Calculated properties

GGA-PBE run on Zr₂PbSnO₆ in Pmm2, orthorhombic finished: V/N = 14.9 Å³/atom